Computed values

According to r²SCAN, hexagonal IrKS2 (space group P6_3/mmc) has an electron effective mass m* of 0.43 m_e.
At the r²SCAN level, cubic Cu4MgSc (space group F-43m) (-2% [111] uniaxial strain) shows a lowest optical-branch frequency at the BZ center (negative for an imaginary mode) of 118.9 cm-1.
At the LDA level, Pb3Zn3Se5Te (space group P3m1) (remark: doubtful: the gap is so narrow that the bands may be inverted) shows a harmonic mean of the directional hole effective masses of 0.543 m_e.
According to MACE-MPA-0 (machine-learned potential), HfScAu8Zn2 (space group P-1) (at 1.5 GPa) (remark: without LO-TO splitting) has an ω_max(Γ) of 223 cm-1.
At the r²SCAN level, rutile germanium dioxide ([001]–[100] shear strain: +1.8%) shows a strain-induced change in total energy of 1.496 meV/atom and a stress in shear of 2.849 GPa.
According to HSE, cubic Ba2GeO6Zr (space group Fm-3m) has a theoretical direct band gap of 5.745 eV.
At the PET-OMat-S (machine-learned potential) level, CeCuGe (space group P63/mmc) (+1.6% biaxial strain in the (0001) plane, other dimensions held) shows a lowest optical-branch frequency at the BZ center (negative for an imaginary mode) of 53.72 cm-1.
At the GGA-PBEsol level, monoclinic CdHg2STe2 (space group Cm) shows a compression modulus of 46 GPa.
At the r²SCAN level, tetragonal InMgPt2 (space group I4/mmm) shows a phonon-limited basal-plane resistivity at 300 K of 6.168 uOhm cm, a ρ_c (phonon-limited, 300 K) of 2.739 uOhm cm, a λ_e-ph of 0.182 and an electronic MFP λ_e (T = 300 K) of 32.76 nm.
At the r²SCAN level, HgHfPd (space group P4/nmm) (on the lattice of MgHfPd) shows a mean nearest-neighbour (NN) spacing of 2.795 angstrom and a mean Hg-site bond distance (CN = 14) of 3.115 angstrom.
According to r²SCAN+rVV10, tetragonal Ag2BeGeSe4 (space group I-4) has an electron effective mass m* of 0.14 m_e.
At the HSEsol level, Hf2Mn3Ir (space group R-3m) (remark: not the ground state) shows a cell volume per atom of 16.3 A^3/atom.
At the r²SCAN+D3(BJ) level, monoclinic S7SeSn4 (space group Cm) shows a cell volume per atom of 23.5 A^3/atom.
At the r²SCAN level, cubic Cs2F6NaRh (space group Fm-3m) (ε_biax = +4.5% in the (001) plane) shows an ε_s of 10.5.
According to mTASK, cubic AlRu2Si (space group Fm-3m) (+0.5% [110] uniaxial strain) has a DOS within ~0.2 eV of E_F of 0.360 states/eV per atom and a mean magnitude of the group velocity on the Fermi surface of 7.250 10⁵ m/s.
At the HSE level, TaMnCoAl (space group F-43m) shows a theoretical E_g of 1.48 eV.
At the GGA-PBEsol level, scheelite-type potassium pertechnetate shows a C33 of 35.09 GPa, a C44 of 13.49 GPa, a Poisson's ratio (Hill) of 0.276, a polycrystalline longitudinal sound velocity of 3.389 km s⁻¹, a transverse acoustic velocity v_T in polycrystalline form of 1.885 km s⁻¹ and an elastic Debye temperature θ_D of 244.1 K.
At the MACE-MPA-0 (machine-learned potential) level, tetragonal BeCdHg2Te4 (space group I-4) shows a VRH shear modulus G of 15.19 GPa, an E_VRH of 40.22 GPa, a C11 of 49.97 GPa, a C12 of 31.19 GPa, a C13 of 32.41 GPa and a C33 of 50.09 GPa.
At the LDA level, monoclinic FeRbSe2 (space group C2/c) ((010)-plane biaxial strain: +1.6%, cell clamped out of plane) shows a net spin moment of 0.00 μ_B/atom.
At the r²SCAN level, rhombohedral IKO6Sr2 (space group R-3) shows an ε_s of 9.9.
At the r²SCAN+SOC level, tetragonal Cd2MgTe5Zn2 (space group I-4m2) shows a cell volume per atom of 32.2 A^3/atom.
At the PBEsol+DMFT level, hexagonal Rh3W (space group P6_3/mmc) shows a largest long-lived d-shell local moment in the paramagnetic state of 0.085 μB, a max. instantaneous d moment of 1.277 μB and a quasiparticle mass renormalisation of 1.146.
At the r²SCAN level, spinel cadmium aluminate ([110]–[001] shear strain: +1.5%) shows a strain-induced change in total energy of 0.778 meV/atom and a stress in shear of 1.585 GPa.
According to HSE, ScBiS2 (space group P1) has a cell volume per atom of 25.5 A^3/atom.
According to HSE, monoclinic Al3AsP2 (space group C2/m) has a theoretical direct band gap of 1.250 eV.
According to TPSSh, monoclinic iron arsenic sulfide (space group P2_1/c) (under 4.5 GPa pressure) has a theoretical E_g of 1.32 eV. In experiments on FeAsS (P21/c) at ambient pressure, the band gap is 0.78 eV.
At the GGA-PBEsol level, La2ScAlO6 (space group P-6m2) (remark: without LO-TO splitting) shows an ω_max(Γ) of 688 cm-1.
At the MACE-MPA-0+D3(BJ) (machine-learned potential) level, monoclinic BaCa2Pb3S6 (space group C2/m) shows a cell volume per atom of 26.0 A^3/atom.
According to BLYP, B11 TiAu (space group P4/nmm) has a formation energy per atom of -0.42 eV per atom.
At the EV93 level, monoclinic Ga2MnO2S2 (space group C2) (remark: not the ground state) shows a highest spin magnetic moment among all atomic sites of 4.415 μB.
According to r²SCAN, tetragonal Rh3Sb (space group I4/mmm) has a theoretical E_g of 0.00 eV.
At the HSEsol level, Sr4SbBiO (space group I4mm) shows a theoretical E_g of 1.52 eV.